Within SevenNet-0 (machine-learned potential), Li2SnSe3 [Imm2] (remark: without LO-TO splitting) is found to have a highest optical phonon frequency at Γ of 295 cm^-1.

Within r2SCAN+D3(BJ), Hf2S3Se3Zr [P3m1, no. 156] (on the lattice of ZrPt2S3Se3) is found to have a calculated energy gap of 0.37 eV.

Mg2CdTeO6 [R3] was studied in SevenNet-l3i5+D3(BJ) (machine-learned potential), where its bulk modulus B equals 132 GPa.

AlLa3O [Pm-3m, no. 221] (+3.38% shear strain between [110] and [001]) was studied in PBEsol+D3(BJ) (remark: without LO-TO splitting), where its highest optical phonon frequency at Γ equals 405 cm^-1.

Within LDA (VWN), Fe3InSn2 [P6/mmm, no. 191] (remark: not the ground state) is found to have an electronic DOS in a window of about ±0.2 eV centered on the Fermi energy of 0.615 states/eV per atom, a spin polarisation in the vicinity of the Fermi level of -41.10 % and a largest single-site spin moment (m_max) of 1.725 Bohr magnetons.

Within M06-SX, O4SnZr [I41md, no. 109] is found to have a calculated E_g^dir of 4.726 eV.

Within SCAN+rVV10, AlC2Hf2InSc4 [I4/mmm, no. 139] is found to have a ΔH_f of -0.72 eV/atom.

Na4Mg2Zn2SbAs3 [Fmm2] was studied in B1WC, where its calculated energy gap equals 1.03 eV.